First-principles data

hexagonal Pd-Au-In compound Pd2Au3In3 (P-62m, #189)
functional: MGGAC
density of states within about 0.2 eV of the Fermi level: 0.195 states/eV per atom